{"formula": "initially unpassivated copper (111) surface with bromine adsorbed to an areal density of 4.6 atoms/nm²", "case": "reaction 1/2 Br2(g) → Br(surface), 0.66 nm² surface cell", "xc": "RPBE//r2SCAN+rVV10", "remark": "r2SCAN+rVV10 missed its lab check", "average ΔE of reaction over the coverage range from zero to the present coverage [eV]": -1.35, "average reaction energy from 1.5 per nm² to this coverage [eV]": -1.36}
{"formula": "monoclinic ZrO2", "sg": "P21/c", "case": "interstitial Zr, charge +2, atom: Zr with 7 O at 2.12 to 2.48 Å and 2 Zr at 2.56 to 2.82 Å, part of the defect", "xc": "HSE06 ΔSCF on r2SCAN geometries", "remark": "such values missed their lab check, which had only other elements", "Zr 3d XPS chemical shift relative to the defect-free host [eV]": -2.11}
{"formula": "gaseous YH", "case": "name: yttrium monohydride", "xc": "binary-encounter-Bethe (BEB) theory on Hartree-Fock orbitals with an ωB97M-V threshold", "remark": "not checked against measurements; Hartree-Fock's electronic state may differ from DFT's", "maximum of the total ionization cross section σ_ion(E) for electron collisions [Å²]": 7.47, "position of the maximum in the electron ionisation cross-section [eV]": 34}
{"formula": "aluminum in place of ruthenium at an asymmetric 52.2° Σ75 (3 -4 0)/(2 -11 10) grain boundary in RuAl with the CsCl structure", "case": "lowest-energy of the configurations sampled, 5.99 antisite atoms nm⁻²", "xc": "r²SCAN", "remark": "not checked against measurements; a lower structure may exist; may depend on the cell's size", "⟨E_seg⟩ per antisite atom (bulk RuAl substitutional reference, negative if bound) [eV]": -0.66}
{"formula": "a free-standing (100) film of 3 cation layers cut from antipolar orthorhombic (Pbca) Hf0.5Zr0.5O2", "case": "indexed on a 10.0 × 5.2 × 5.1 Å cell, Hf and Zr in alternate planes, bare", "xc": "r2SCAN+rVV10", "remark": "not checked against measurements; it may have no barrier to the lower form; only metastable", "interlayer spacing between cation layers 1 and 2 (numbered from the surface with the higher vacuum level) [Å]": 2.672, "interlayer spacing between cation layers 2 and 3 (numbered from the surface with the higher vacuum level) [Å]": 2.300}
{"formula": "free pair of neutral carbon and sodium atoms", "case": "lowest-lying state found, unrestricted orbitals", "xc": "scalar-relativistic r2SCAN", "twice the total spin projection (2S_z) at 0.7 Å": 3, "twice the total spin projection (2S_z) at 0.8 Å": 1, "twice the total spin projection (2S_z) at 0.9 Å": 1, "twice the total spin projection (2S_z) at 1 Å": 1, "twice the total spin projection (2S_z) at 1.1 Å": 1, "twice the total spin projection (2S_z) at 1.2 Å": 1}
{"formula": "a-SiN:H ([H] = 20 at.%, cell composition Si44N62H26)", "case": "reaction Si-H + H2O → Si-OH + H2 of one molecule with one Si-H bond, one representative site, reacting bond 1.48 Å, attacked Si coordinated by H (1.48 Å) and 3 N (1.74, 1.75, 1.78 Å), leaving H by 1 Si", "xc": "transition-state theory on r2SCAN+rVV10", "remark": "not checked against measurements; the glass is a bond-switching model; may be several orders of magnitude too high; no tunnelling or back reaction", "base-10 logarithm of the unimolecular rate constant in s⁻¹ for reaction of the pre-reactive complex at 25 °C": -22.2, "common logarithm of the rate per bond in s⁻¹ at sorption equilibrium with 1 bar of gas at 25 °C": -22.2}
{"formula": "zinc-blende InP", "sg": "F-43m", "case": "vacancy of P, charge +2, spin 1/2, about C3v symmetry, nucleus: In with 3 P at 2.51 Å, with the most spin, mean of 3 alike", "xc": "DD-PBE0 on HSE06 geometries", "remark": "this charge is never the stable one", "net unpaired spin inside the atomic Voronoi polyhedron [electrons]": 0.163}
{"formula": "amorphous In-Ga-Zn oxide (In:Ga:Zn = 1:2:1)", "case": "Ga atom (bonded to 4 O and 1 H; to 5 O without the defect; 1.98 Å from the defect) at an O vacancy holding one H (charge -1; as H on metal; the missing O was bonded to 3 Ga; nearest metals Ga at 1.4 Å, Zn at 2.0 Å, Ga at 2.3 Å, Zn at 3.0 Å and Ga at 3.2 Å)", "xc": "r²SCAN", "remark": "not checked against measurements; a learned potential made the glass; metals trap two of the electrons, and in HSE06 such forms are almost never as stable as charge +1; without the cell's charged background, about 0.2 eV higher per unit of positive charge; with the core hole its sign may differ", "Ga 1s binding energy shift without final-state effects, relative to the Ga average in the defect-free film [eV]": 0.07, "ΔEB(Ga 1s, initial state) with respect to the same site in the defect-free cell [eV]": 0.28}
{"formula": "Zr (single atom) / free-standing pristine 1L 1T-SnS2", "case": "at the site where it adsorbs", "xc": "r2SCAN+rVV10", "remark": "this method missed its lab check", "distance of the atom from the monolayer mid-plane [Å]": 2.50}
{"formula": "LuNiAl", "sg": "P-62m", "case": "r2SCAN structure", "xc": "HSE06 + Boltzmann transport with a constant mean free path", "remark": "the same calculation in r2SCAN missed its lab check; a component's sign depends on the scattering that is assumed; so anisotropic that a polycrystal's value can lie far from the mean", "ordinary RH at 295 K (H ∥ a, low-field limit, negative if electron-like) [×10⁻¹⁰ m³/C]": 1.05, "normal Hall coefficient at 295 K in a weak magnetic field parallel to c (negative for n-type conduction) [×10⁻¹⁰ m³/C]": 1.07, "ordinary Hall coefficient R0 in the weak-field limit at 295 K, averaged over directions (negative for electron-like carriers) [×10⁻¹⁰ m³/C]": 1.06}
{"formula": "NH2/OH/NH-terminated amorphous Si2N2O (1.7, 3.4 and 3.4 groups/nm², respectively)", "case": "reaction O-H* + Hf(NMe2)4 → O-Hf(NMe2)3* + HNMe2 (with further changes of bonds; Hf(NMe2)4 = tetrakis(dimethylamido)hafnium), cell footprint 1.18 nm², gas pressure set to 10 Pa", "xc": "transition-state theory on optB88-vdW//r2SCAN+rVV10", "remark": "r2SCAN+rVV10 missed its lab check on sticking probabilities; crowded by its periodic images; its edge-sharing tetrahedra may be unusually reactive; one patch of a glass that a learned potential made; the adsorbed molecule has a nearly broken bond; the slab has a lower form; with estimated vibrations", "Ea(from adsorbed state, 250 °C) in the Arrhenius rate law [eV]": 0.04, "decadic logarithm of the rate coefficient in s⁻¹ for reaction out of the adsorbed state at 250 °C": 10.9}
{"formula": "wurtzite AlN", "sg": "P63mc", "case": "N on Al's site, charge +3, spin 1/2, about Cs symmetry, nucleus: Al with 4 N at 1.88 to 1.91 Å, 4.77 Å from the atom with the most spin, mean of 2 alike", "xc": "DD-PBE0 on HSE06 geometries", "remark": "the sign means little, as η is near 1", "²⁷Al CQ [MHz]": 2.62}
{"formula": "gas-phase reaction ZrCl2(NH2)2 → ZrCl(NH2)2 + Cl", "xc": "a collision-limit estimate on PBE0-D3(BJ)", "remark": "not checked against measurements", "upper bound on log10(k∞/s⁻¹) at 200 °C": -37.4, "upper bound on log10(k∞/s⁻¹) at 300 °C": -28.0, "upper bound on log10(k∞/s⁻¹) at 400 °C": -21.4}
{"formula": "RuI2 adsorbed on Ru/Si-terminated CsCl-type RuSi(110)", "xc": "RPBE//rev-vdW-DF2", "remark": "the same calculation in rev-vdW-DF2 missed its lab check", "formation energy with Ru(s), HI(g) and H2(g) as reference states [eV]": -1.34}
{"formula": "the gas-phase dissociation BH2(OH)⁺ → BH(OH) + H⁺", "xc": "ωB97M-V//ωB97X-D3(BJ)", "remark": "not checked against measurements", "ΔE_diss(0 K) [eV]": 6.96}
{"formula": "amorphous MoO3, OH coverage 4.1 nm⁻² (native MoOx model)", "case": "acetic acid adsorbed, 1.46 nm² supercell", "xc": "transition-state theory on rev-vdW-DF2//r2SCAN+rVV10", "remark": "not checked against measurements; one patch of a glass that a learned potential made", "Ea(molecular desorption, 250 °C) in the Arrhenius rate law [eV]": 0.94, "150 °C rate constant for desorption as the intact molecule, as log10(k/s⁻¹)": 6.3, "250 °C rate constant for desorption as the intact molecule, as log10(k/s⁻¹)": 8.5, "350 °C rate constant for desorption as the intact molecule, as log10(k/s⁻¹)": 9.9, "450 °C rate constant for desorption as the intact molecule, as log10(k/s⁻¹)": 10.9}
{"formula": "wurtzite GaN", "sg": "P63mc", "case": "B on Ga's site next to a vacancy of Ga, charge -3, C1 symmetry, local vibrational mode: the 4th highest of 6 found about its light atoms, mostly of atoms other than the defect's B, in a phonon gap", "xc": "r²SCAN", "remark": "its lab check passed, but had no case like this; the defect has a further local mode, which wasn't calculated; further local modes may be missing", "wave number within the harmonic approximation [cm^-1]": 478, "harmonic wavenumber ν̃ after ¹¹B → ¹⁰B isotope substitution of the defect boron atom [cm^-1]": 478}
{"formula": "diamond cubic Si", "sg": "Fd-3m", "case": "C on Si's site next to interstitial Cr, charge 0, spin 2, about Cs symmetry, nucleus: Si with 4 Si at 2.35 to 2.38 Å, 5.02 Å from the atom with the most spin, mean of 2 alike", "xc": "DD-PBE0 on HSE06 geometries", "remark": "the isotropic part lacks core polarization", "isotropic HFCC of ²⁹Si [MHz]": -5.87, "anisotropic ²⁹Si hyperfine constant b (A∥ = a + 2b) [MHz]": -0.45}
{"formula": "gaseous CHFCHCH2", "xc": "ωB97M-V//ωB97X-D3(BJ)", "remark": "not checked against measurements", "adiabatic ionization energy [eV]": 7.79}
{"formula": "amorphous InGaZnO4", "case": "O atom (bonded to 1 In and 2 Ga; 3.80 Å from the defect) at interstitial H (charge +1; as a hydroxyl; nearest metals In at 2.4 Å, Zn at 2.5 Å, Zn at 2.6 Å, In at 2.6 Å and Ga at 2.7 Å)", "xc": "r²SCAN", "remark": "such values missed their lab check; a learned potential made the glass; the sign means little, as η is near 1", "C_Q (e²qQ/h) of ¹⁷O [MHz]": -2.92, "asymmetry parameter η of the electric field gradient tensor": 0.94}
{"formula": "gas-phase reaction AlH2(dmap) → AlH(CH3N(CH3)CH2CH(CH2)O) + H2", "case": "dmap: 1-dimethylamino-2-propoxide", "xc": "optB88-vdW//PBE0-D3(BJ)", "remark": "not checked against measurements", "molar reaction enthalpy at 298 K [kJ mol⁻¹]": 122.2}
{"formula": "gaseous TeF4", "case": "name: tellurium tetrafluoride", "xc": "ωB97M-V without VV10//ωB97X-D3(BJ)", "remark": "not checked against measurements", "average static electronic dipole polarizability [Å³]": 5.74}
{"formula": "one H substituting for O in amorphous In-Ga-Zn oxide (In:Ga:Zn = 1:3:6)", "case": "charge: +1, H–Zn bond: 1.79 Å, H–In bond: 1.92 Å, nearest O to H: 2.84 Å", "xc": "r²SCAN", "remark": "a learned potential made the glass; this method's wavenumbers just missed their lab check", "highest H vibrational frequency in the harmonic approximation [cm^-1]": 1172, "net charge on H by Bader partitioning [e]": -0.46}
{"formula": "elementary step CH2CH* → CH2* + CH* on Al3Sc(111) with mixed Al/Sc termination", "xc": "optB88-vdW//rev-vdW-DF2", "remark": "the same calculation in rev-vdW-DF2 missed its lab check", "barrier height from the adsorbed reactant to the transition state [eV]": 0.93}
{"formula": "4H-SiC(000-1) with single-bilayer steps and hydrogen passivation everywhere but the reaction site", "case": "reaction C3H8(g) → CH(CH3)2* + H* (dissociative adsorption; CH(CH3)2 goes to the Si atom and H to the C atom) at an atom of a step's edge and the lower terrace's nearest (bare Si and bare C), 2.62 nm² surface cell", "xc": "rev-vdW-DF2//r2SCAN+rVV10", "remark": "r2SCAN+rVV10 missed its lab check on barriers", "Ea from the adsorbed state [eV]": 0.54, "ETS relative to separated reactants [eV]": 0.21, "reverse activation energy [eV]": 2.75, "overall energy barrier (largest rise from any state to a later one) [eV]": 0.54}
{"formula": "2H-moly disulfide", "case": "H-Cl pair (H_i–Cl_S), 2H polytype, at the measured lattice, charge 0, Cs symmetry, atom: the defect's H, with 1 Mo and 1 Cl as neighbours", "xc": "r²SCAN", "on-site force constant along the stiffest axis (all other atoms fixed) [eV/Å²]": 16.7, "second-largest eigenvalue of the single-atom Hessian (all other atoms frozen) [eV/Å²]": 1.93, "minimum principal value of the onsite force-constant tensor Φii (all other atoms clamped) [eV/Å²]": 1.39, "decrease in harmonic zero-point energy on replacing hydrogen with deuterium [meV]": 62}
{"formula": "interstitial boron at the (112)/[1-10] symmetric tilt boundary in θ-phase CuAl2", "case": "solute concentration at the boundary of 1 atom/0.83 nm²", "xc": "r²SCAN", "remark": "not checked against measurements; the fracture surfaces are metastable", "ΔW_sep per solute atom (Rice-Wang), solute at the most stable site of either fracture surface, negative for embrittlement [eV]": -0.45, "change in work of separation per unit area (solute at its most stable site on either fracture surface) [J m-2]": -0.09, "E_seg^FS (interstitial in bulk CuAl2 → lowest-energy site on either fracture surface, negative = bound) [eV]": -0.45}
{"formula": "alpha-quartz silicon(IV) oxide", "sg": "P3_221, No. 154", "case": "Mg-C pair (Mg_Si–C_Si), charge -2, C1 symmetry, local vibrational mode: the 4th highest of 4, in a phonon gap", "xc": "r²SCAN", "remark": "its lab check passed, but had no case like this; may lie within the host's longitudinal optical band", "wave number within the harmonic approximation [cm^-1]": 890}
{"formula": "magnesium monoxide", "case": "substitutional N on the O site, charge-neutral, 1 unpaired spin", "xc": "r2SCAN + T-matrix and Boltzmann transport", "remark": "this method missed its lab check; leaves out scattering by the defect's spin or reorientation; the change in the bonds probably reaches beyond the atoms calculated", "lattice thermal conductivity at room temperature for a defect concentration of 1 × 10¹⁷ cm⁻³ [W/(m·K)]": 53.8, "phononic thermal conductivity at room temperature with 1 × 10¹⁸ defects per cubic centimeter [W/(m·K)]": 53.6, "lattice thermal conductivity at room temperature for a defect concentration of 1 × 10¹⁹ cm⁻³ [W/(m·K)]": 52.3, "κL at room temperature with 1 × 10²⁰ defects/cm³ [W/(m·K)]": 44.2, "κL at room temperature with 1 × 10²¹ defects/cm³ [W/(m·K)]": 24.2}
{"formula": "interstitial oxygen at an asymmetric 64° grain boundary in hexagonal close-packed ruthenium, boundary planes (8 -9 1 12)/(3 2 -5 -18)", "case": "MLIP stability rank 99/159 (rank 1 most stable), solute coverage 0.8 atoms/nm²", "xc": "r²SCAN", "closest O-Ru approach [Å]": 1.96, "Bader charge of the O solute [e]": -1.01, "Voronoi atomic volume at the oxygen solute [Å³]": 9.7}
{"formula": "rutile TiO2", "case": "(100) film at -2% biaxial strain, space group Pnnm, the ideal rutile cell's axes", "xc": "r2SCAN+rVV10", "remark": "this method missed its lab check; r2SCAN+rVV10 missed a lab check of how strain shifts anatase's soft mode; undoped rutile TiO2 comes out much too soft", "frequency of the soft mode polarized along a [cm^-1]": 124, "soft-mode frequency along the b axis [cm^-1]": 150, "frequency of the soft mode polarized along c [cm^-1]": 160, "proportion of the ionic dielectric response along a arising from the soft phonon": 0.98, "soft-mode fraction of the ionic dielectric tensor component ε_ion,bb": 0.97, "relative weight of the soft mode in the phonon part of the permittivity (E ∥ c)": 1}